PBEsol run on HfZr2 in Cmcm finished: average DOS within approximately ±0.2 eV of the Fermi level = 1.004 states/eV per atom
PBEsol run on SrLa4Pt4, (100) film, about 10 Å thick (on the ordered crystal's own axes), with Sc for the outermost La finished: average DOS within approximately ±0.2 eV of the Fermi level = 0.717 states/eV per atom
PBEsol run on Ba3As in R-3m, (11-20) slab, 6.9 Å thick film finished: average DOS within approximately ±0.2 eV of the Fermi level = 1.158 states/eV per atom
rVV10 run on Ta4W in I4/m, (1 0 0) slab, 10.9 Å thick film finished: average DOS within approximately ±0.2 eV of the Fermi level = 1.050 states/eV per atom
HISS run on V8N in P42/mnm, (100) surface, 4.3 Å film finished: average DOS within approximately ±0.2 eV of the Fermi level = 0.764 states/eV per atom
LDA run on ordered Mg1.5Zn0.5Au in P4/mmm finished: average DOS within approximately ±0.2 eV of the Fermi level = 0.272 states/eV per atom
MVS run on bct Sn in I4/mmm, (1 0 1) slab, 10.3 Å thick film (remark: doubtful) finished: average DOS within approximately ±0.2 eV of the Fermi level = 0.490 states/eV per atom
PBEsol run on V3WRu2, (010)-oriented film, film thickness ~13 Å, {110}-oriented with respect to the parent cubic axes, Mn in place of the outermost Ru finished: average DOS within approximately ±0.2 eV of the Fermi level = 0.819 states/eV per atom
r2SCAN+SOC run on Sc8RuCu2 in C2/m, (1 1 0) slab, 13.4 Å thick film finished: average DOS within approximately ±0.2 eV of the Fermi level = 0.901 states/eV per atom
r2SCAN run on ScNb2Si2 in P4/mbm, (1 0 0) slab, 17.1 Å thick film finished: average DOS within approximately ±0.2 eV of the Fermi level = 0.633 states/eV per atom
r2SCAN run on FeTi2Si2 in P4/mbm finished: average DOS within approximately ±0.2 eV of the Fermi level = 0.442 states/eV per atom, DOS spin polarization near EF = -19.19 %, largest local magnetic moment (spin contribution) = 2.303 μ_B
HISS run on NiHfAs2 in P4/nmm finished: average DOS within approximately ±0.2 eV of the Fermi level = 0.245 states/eV per atom
r2SCAN+rVV10 run on CrRu3 in P-6m2, (11-20) surface, 5.3 Å film finished: average DOS within approximately ±0.2 eV of the Fermi level = 1.058 states/eV per atom
optB88-vdW run on Mg3Pd2Ag3 in P-62m, (10-10) surface, 12.6 Å film finished: average DOS within approximately ±0.2 eV of the Fermi level = 0.312 states/eV per atom
PBEsol run on ordered Sr0.5Ca0.5Ag, (110)-oriented film, thickness ~11 Å, Y replacing the outermost Ca atoms (remark: doubtful) finished: average DOS within approximately ±0.2 eV of the Fermi level = 0.827 states/eV per atom
HSE06 run on Ni5Zn2As in I4/mmm finished: average DOS within approximately ±0.2 eV of the Fermi level = 0.373 states/eV per atom